{"formula": "3C-SiC", "sg": "F-43m", "case": "W on Si's site, neutral, 2 unpaired electrons", "xc": "DFT (r2SCAN)", "on-site force constant of W (in any direction) [eV/Å²]": 23.7}
{"formula": "lone O ad-atom on W(100)", "xc": "r2SCAN+rVV10", "remark": "this method missed its lab check on barriers; the slab's magnetism may be an artefact", "hopping diffusion barrier in the easiest direction [eV]": 0.752, "hopping diffusion barrier in the second easiest direction [eV]": 0.752}
{"formula": "clean InP (110) facet", "case": "neutral C atom on P's site, 1.47 nm² cell", "xc": "HSE06-D3(BJ)//r2SCAN+rVV10", "remark": "r2SCAN+rVV10 missed its lab check; its electronic state is in doubt", "segregation energy from the sixth atomic layer to the top atomic layer (negative if favourable) [eV]": -0.49, "segregation energy from the sixth atomic layer to the second atomic layer (negative if favourable) [eV]": -0.15, "segregation energy from the sixth atomic layer to the third atomic layer (negative if favourable) [eV]": 0.07, "segregation energy from the sixth atomic layer to the fourth atomic layer (negative if favourable) [eV]": -0.05}
{"formula": "amorphous HfO2 with 6.7 OH per nm²", "case": "surface O atom (bonded to H and Hf, and to In of the adsorbate; 2.1 Å below the adsorbate-free surface's top heavy atom; one of 2 alike) beside intact adsorbed InCl3, coverage 0.84 per nm²", "xc": "HSE06 ΔSCF on r2SCAN+rVV10 geometries", "remark": "its lab check passed, but had no case like this; one small patch, and a learned potential made the glass", "core-level O 1s binding energy (from the vacuum level of the adsorbate-free surface, calibrated to one measured line) [eV]": 536.20, "core-level O 1s binding-energy shift (relative to the substrate's own line) [eV]": 1.85}